formula	method	W-Si distance (new bond in the first product) [Å]	W-Si Mayer bond order (new bond in the first product)	Hirshfeld charge on the W in the first product [e]	Si-C distance (new bond in the second product) [Å]	Si-C Mayer bond order (new bond in the second product)	Hirshfeld charge on the Si in the second product [e]
reaction of W(CH3)6 with Si2H6 to form W(SiH3)(CH3)5 and SiH3CH3 in the gas phase	ωB97X-D3(BJ)	2.51	0.98	0.53	1.87	1.10	0.31